Calculated properties

Calculations on Co4NiSc5 (space group P4/mmm) (uniaxial strain ∥ [100]: +2.4%) with r2SCAN meta-GGA yield a density of 5.484 g/cm³, a mean distance to the nearest neighbour of 2.718 Å, a shortest distance from Co to its first shell of neighbours of 2.698 Å, a longest distance from Co to its first shell of neighbours of 2.762 Å and a mean transverse strain of -0.513 %.
With MACE-MPA-0 (machine-learned potential), we obtain for GaRu3Ti2 (space group P4/mmm) an elastic constant C44 of 97.80 GPa, a Poisson's ratio (Hill average) of 0.282, a longitudinal speed of sound in a polycrystal of 6.392 km/s, a transverse speed of sound in a polycrystal of 3.519 km/s and an elastic Debye temperature of 481.0 K.
With PET-OMAD-S+D3(BJ) (machine-learned potential), we obtain for Be4KLi2NaP4 (space group C2/m) a transverse speed of sound in a polycrystal of 4.574 km/s and an elastic Debye temperature of 607.3 K.
Calculations on Rb4SeTe (space group R-3m) (-3.6% isotropic strain within the (11-20) plane) with DFT-LDA yield an energy relative to the unstrained cell of 9.059 meV/atom and a mean in-plane stress, positive in tension of -0.969 GPa.